DFT results

Ag4Br3I (I-42m), neutral vacant bromine site (site 2 of 2), 32-atom cell, from the pure elements | PBEsol (remark: doubtful) | ΔEf 2.5 eV
Sc7CoCl12 (R-3), neutral cobalt-on-chlorine antisite (site 1 of 2), 40-atom cell, from the pure elements | r2SCAN | ΔEf 6.3 eV
RbLi2YCl6 (R-3), neutral vacant lithium site, 40-atom cell, from the pure elements | optPBE-vdW (remark: doubtful: it includes the strain energy of another functional's geometry) | ΔEf 5.0 eV
Hf3ZrO8 (Pmm2), neutral vacant oxygen site (site 3 of 6), 24-atom cell, from the pure elements | SevenNet-0+D3(BJ) (machine-learned potential) | ΔEf 6.7 eV
LaScAl2 (Fm-3m), neutral scandium-on-aluminum antisite, 32-atom cell, from the pure elements | r²SCAN+SOC | ΔEf 0.7 eV
ZrPd5Ag2 (I4/mmm), neutral interstitial hydrogen atom, 32-atom cell, from the pure elements | PET-OMAD-S (machine-learned potential) | ΔEf -0.4 eV
Zr3Nb3C2N4 (P4mm), neutral vacant niobium site (site 2 of 3), 48-atom cell, from the pure elements | mBEEF (remark: doubtful: it includes the strain energy of another functional's geometry) | ΔEf 3.0 eV
Ti3Au2In (P4/mmm), neutral titanium-on-indium antisite, 24-atom cell, from the pure elements | MACE-MPA-0 (machine-learned potential) | ΔEf 0.1 eV